| compound | space group | functional | result |
|---|---|---|---|
| Ba4Hf3O10 | I4/mmm | PBE0, of the electrons alone, at long wavelengths | Δn 0.007; RI 1.995 |
| Sc4SeS5 | C2/m | r2SCAN meta-GGA | r2SCAN BTE lattice thermal conductivity along c at 300 K 2.97 W m⁻¹ K⁻¹ |